Calculated properties

With HSE06, we obtain for Pb$_{2}$NH [No. 164] a lowest optical phonon at the zone centre (negative if imaginary) of -287.8 cm⁻¹.
With PET-OMat-S (machine-learned potential), we obtain for the Ta-Rh-Fe compound TaRhFe [No. 194] a lowest optical phonon at the zone centre (negative if imaginary) of 77.28 cm⁻¹.
Calculations on the Nb-Ni compound NbNi$_{2}$ [No. 71] (+3.6% biaxial strain in the (001) plane) with vdW-DF-cx (remark: doubtful: the differences between the cells may be largely numerical noise or rounding) yield a lowest optical phonon at the zone centre (negative if imaginary) of 145.8 cm⁻¹.
With PBEsol, we obtain for ordered InAs$_{0.8}$Sb$_{0.2}$ [No. 44] a lowest optical phonon at the zone centre (negative if imaginary) of 37.34 cm⁻¹, a mean lattice thermal conductivity at 300 K of 11.06 W/(m K) and a mean lattice thermal conductivity at 300 K with a single isotope of each element of 11.08 W/(m K).
With r2SCAN, we obtain for Cd$_{4}$SSe$_{2}$Te [No. 115] a lowest optical phonon at the zone centre (negative if imaginary) of 32.45 cm⁻¹.
Calculations on RbPBr$_{6}$ [No. 12] with PBEsol yield a lowest optical phonon at the zone centre (negative if imaginary) of 29.30 cm⁻¹.
With SOGGA, we obtain for CdHg$_{5}$S$_{4}$Te$_{2}$ [No. 156] a lowest optical phonon at the zone centre (negative if imaginary) of 13.21 cm⁻¹.
With r2SCAN, we obtain for magnesium cadmium mercury selenide (MgCdHg$_{3}$Se$_{5}$) [No. 160] a lowest optical phonon at the zone centre (negative if imaginary) of 17.53 cm⁻¹.